Calculated properties

[r2SCAN+rVV10] C14H10N2O in P-1: mean Bader charge (C) = 0.19 e, mean Bader charge (H) = 0.12 e, mean Bader charge (O) = -1.26 e, mean Bader charge (N) = -1.33 e
[r²SCAN] PuZnAsO in R-3m: energy of formation = -1.83 eV/atom
[r²SCAN] Hf2IrAl8 in P4/mmm: volume = 16.8 Å³/atom
[r2SCAN+rVV10] La5PS4 in I4/mmm: band centre from the Fermi level (filled shells, S 3p) = -4.59 eV
[r²SCAN] La2Rh3 in Fdd2: interband ε2 (3 eV) = 17, interband ε2 (5 eV) = 7.8
[r²SCAN] Ta2Cr3B4 in P21/c: electrons per atom (filled shells, Ta 5d) = 3.9, band centre from the Fermi level (filled shells, Ta 5d) = -3.84 eV, electrons per atom (filled shells, Cr 3d) = 5.1, band centre from the Fermi level (filled shells, Cr 3d) = -2.81 eV, electrons per atom (filled shells, B 2p) = 2.6, band centre from the Fermi level (filled shells, B 2p) = -4.50 eV
[r²SCAN] ZrTi2Ge in Cmcm: largest spin moment within a sphere = 0.61 μB
[r²SCAN] Sc5TaRh6 in Cmmm: nearest neighbours (Ta–Rh) = 2.71 Å, nearest neighbours (Sc–Rh) = 2.74 Å
[r²SCAN] HfP2S6 in P42/m: mean Bader charge (Hf) = 2.24 e, mean Bader charge (P) = 1.40 e, mean Bader charge (S) = -0.84 e
[r2SCAN+rVV10] C12H12CrO6 in R3: elastic constant (C15) = -2.1 GPa
[r²SCAN] Ca2CoAgN in P4/mmm: net moment = 0.00 μB/atom
[r²SCAN] Eu2SiO4 (europium orthosilicate) in P21/c, 151Eu Mössbauer spectrum: mean isomer shift against EuF3 = -13.3 mm/s
[r²SCAN] GdNi4P2 in P42/mnm: shear modulus = 83.5 GPa, Young's modulus = 217 GPa, Poisson ratio = 0.30, density = 8.37 g/cm³, hydrostatic bulk modulus = 178 GPa, universal anisotropy index = 0.21
[r²SCAN] Li6BeO4 in P63mc: volume = 7.6 Å³/atom
[r2SCAN+rVV10 shifted to the HSE06 gap] Cs3CeEr2S6 in C2/m: refractive index at 589 nm (perpendicular to the ab plane) = 2.03, refractive index at 589 nm (at 32° from a) = 2.09, refractive index at 589 nm (at 32° from b) = 2.09
[r2SCAN+rVV10] Ba3Al2Bi4 in C2/c: energy above hull = 30 meV/atom, cohesive energy = 3.47 eV/atom, density = 6.36 g/cm³, formation energy with spin-orbit coupling = -0.744 eV/atom